Simulation summary

D019 WIr₃ [P6₃/mmc], Y-on-W substitution (Y_W), 1 out of 6 by MS-PBEl -> density of states N(E) averaged over approximately EF ± 0.4 eV 0.456 states/eV per atom
TiMo₂Ge₆ [C222], neutral Mo vacancy (V_Mo), cell size N_atoms = 36 by hybrid DFT (HSE06) -> density of states N(E) averaged over approximately EF ± 0.4 eV 0.311 states/eV per atom
CaLaFe₂O₆ [Pmn2₁], Sc-on-La substitution (Sc_La), 1 out of 4 by DFT-PBEsol -> density of states N(E) averaged over approximately EF ± 0.4 eV 0.470 states/eV per atom, spin polarization near the Fermi level -55.54 %, net spin magnetisation per cell 25.95 μB, largest local magnetic moment (spin contribution) 2.684 μB
MgZr₃N [Pm-3m], Hf-on-Zr substitution (Hf_Zr), 1 out of 24 by r²SCAN+SOC -> density of states N(E) averaged over approximately EF ± 0.4 eV 0.514 states/eV per atom
Ru₃FeGa₂ [P4/mmm], Os-on-Fe substitution (Os_Fe), 1 out of 4 by DFT (r2SCAN) -> density of states N(E) averaged over approximately EF ± 0.4 eV 0.744 states/eV per atom, spin polarization near the Fermi level 2.59 %, net spin magnetisation per cell 1.727 μB, largest local magnetic moment (spin contribution) 3.208 μB
Sr₂Pt₅Ag₅ [Pmmm] by HISS -> density of states N(E) averaged over approximately EF ± 0.4 eV 0.255 states/eV per atom
FeIr4ZnGa2 [P4/mmm], neutral Fe-on-Ir antisite, 32-atom cell by optPBE-vdW -> density of states N(E) averaged over approximately EF ± 0.4 eV 0.430 states/eV per atom, spin polarization near the Fermi level -18.21 %, net spin magnetisation per cell 17.82 μB, largest local magnetic moment (spin contribution) 3.079 μB
Nb₃S₄ [P6₃/m], Ru-on-Nb substitution (Ru_Nb), 1 out of 12 by hybrid DFT (HSE06) -> density of states N(E) averaged over approximately EF ± 0.4 eV 0.235 states/eV per atom
TaNbW₂Co₈ [P3m1] by mBEEF -> density of states N(E) averaged over approximately EF ± 0.4 eV 1.353 states/eV per atom
MAX-phase Zr₂InN by DFT (LDA) -> density of states N(E) averaged over approximately EF ± 0.4 eV 0.400 states/eV per atom
VNbMo₂O₁₀ [P4mm], neutral O vacancy (Vac_O) (next to 1 Mo and 1 Nb), cell size N_atoms = 28 by DFT (r2SCAN) -> density of states N(E) averaged over approximately EF ± 0.4 eV 0.153 states/eV per atom, spin polarization near the Fermi level -12.08 %, net spin magnetisation per cell 2.038 μB, largest local magnetic moment (spin contribution) 0.667 μB
Y₈Ge₅S [I-4], Sb-on-Ge substitution (Sb_Ge) (site 2 of 2), 1 out of 10 by r²SCAN+SOC (remark: doubtful: the cells may differ in a second way, such as a distortion that only some of them made, so their differences needn't come from the stated change) -> density of states N(E) averaged over approximately EF ± 0.4 eV 0.655 states/eV per atom
nickel (Ni) [Fm-3m] by DFT (r2SCAN) -> density of states N(E) averaged over approximately EF ± 0.4 eV 1.214 states/eV per atom, spin polarization near the Fermi level -76.42 %, largest local magnetic moment (spin contribution) 0.753 μB [experimental value: ordered moment = 0.6 μB (fcc, for Ni, 0 K, neutron diffraction)]
Cu₉Al₂Ge [P4/mmm], Sb-on-Ge substitution (Sb_Ge), 1 out of 4 by DFT-PBEsol -> density of states N(E) averaged over approximately EF ± 0.4 eV 0.304 states/eV per atom
Nb2PdSi2 [P4/mbm] by OFR2 -> density of states N(E) averaged over approximately EF ± 0.4 eV 0.562 states/eV per atom
La₃Pt₂NiIn₃ [P31m], neutral Pt vacancy (V_Pt), cell size N_atoms = 27 by DFT (r2SCAN) -> density of states N(E) averaged over approximately EF ± 0.4 eV 0.681 states/eV per atom
HfTa₂AlC₂ [P6₃/mmc], Ge-on-C substitution (Ge_C), 1 out of 16 by hybrid DFT (HSE06) -> density of states N(E) averaged over approximately EF ± 0.4 eV 0.234 states/eV per atom
ditantalum silicide (Ta₂Si) [I4/mcm], Au-on-Si substitution (Au_Si), 1 out of 8 by LAK -> density of states N(E) averaged over approximately EF ± 0.4 eV 0.519 states/eV per atom
Mg₂VNi₉ [P4/mmm], Ti-on-vanadium substitution (Ti_V), 1 out of 4 by DFT (r2SCAN) (remark: doubtful: the average over energy may be far from the value at the Fermi level itself, and can even change the other way) -> density of states N(E) averaged over approximately EF ± 0.4 eV 0.666 states/eV per atom, spin polarization near the Fermi level -52.11 %
RhCoNiAl [I-4m2], Ga-on-Ni substitution (Ga_Ni), 1 out of 8 by DFT-PBEsol (remark: doubtful: the cell's symmetry or starting geometry may have kept it from a lower structure) -> density of states N(E) averaged over approximately EF ± 0.4 eV 0.941 states/eV per atom, spin polarization near the Fermi level -56.34 %, net spin magnetisation per cell 14.23 μB, largest local magnetic moment (spin contribution) 1.168 μB
ScCo₂In [P4/mmm], neutral In antisite on the Sc site (In_Sc), cell size N_atoms = 32 by DFT (r2SCAN) -> density of states N(E) averaged over approximately EF ± 0.4 eV 0.476 states/eV per atom
Nb₃B₂ [P4/mbm] by r²SCAN+rVV10 -> density of states N(E) averaged over approximately EF ± 0.4 eV 0.302 states/eV per atom
Ti2PS2 [R-3m], Hf substituting for Ti, 1 in 14 by DFT (r2SCAN) -> density of states N(E) averaged over approximately EF ± 0.4 eV 0.417 states/eV per atom
Y₂CuNi₃Ge₄ [P-4m2] by TASK -> density of states N(E) averaged over approximately EF ± 0.4 eV 0.388 states/eV per atom
Rh4Cu5 [I4/mmm], Al substituting for Cu (next to 4 Cu and 8 Rh), 1 in 15 by HISS -> density of states N(E) averaged over approximately EF ± 0.4 eV 0.514 states/eV per atom
Sc4RuRh2Sn [R-3m], Zn substituting for Sn, 1 in 4 by r²SCAN+SOC -> density of states N(E) averaged over approximately EF ± 0.4 eV 0.478 states/eV per atom
Al₈C₃N₄ [R-3m], Sb-on-Al substitution (Sb_Al) (next to 3 C), 1 out of 24 by hybrid DFT (HSE06) -> density of states N(E) averaged over approximately EF ± 0.4 eV 0.091 states/eV per atom
NbW₃S₅Te₃ [P3m1], P-on-S substitution (P_S) (site 3 of 5), 1 out of 15 by rVV10 (remark: doubtful) -> density of states N(E) averaged over approximately EF ± 0.4 eV 0.445 states/eV per atom
SrCoRuGe2 [I-4m2], neutral Co vacancy, 25-atom cell by BEEF-vdW -> density of states N(E) averaged over approximately EF ± 0.4 eV 0.565 states/eV per atom
YIrSn [Pnma] by optB88-vdW -> density of states N(E) averaged over approximately EF ± 0.4 eV 0.559 states/eV per atom
Sn5Ge7 [P2], In substituting for Ge (site 4 of 4), 1 in 14 by DFT-PBEsol -> density of states N(E) averaged over approximately EF ± 0.4 eV 0.162 states/eV per atom
MgIrNiGa [F-43m], Ca-on-Mg substitution (Ca_Mg), dopant: Ca, 12.5% by MS0 -> density of states N(E) averaged over approximately EF ± 0.4 eV 0.412 states/eV per atom